Within r2SCAN+rVV10, tetragonal CuGaSe2 (110) grown on cubic GaP (110) is found to have a work of separation of 1.56 J m⁻², a shortest film–substrate distance of 2.20 Å and a potential step due to the interface dipole of -0.00144 eV.

the Al0.625Ga0.375As0.125Sb0.875/In0.875Ga0.125As heterojunction grown on In0.875Ga0.125As(110) was studied in HSE06 with spin–orbit coupling, where its ΔEc (second layer relative to the first layer) equals -1.30 eV, its ΔEv (first layer relative to the second layer) equals 0.361 eV, its calculated bandgap of the first layer equals 1.28 eV and its calculated bandgap of the second layer equals 0.340 eV.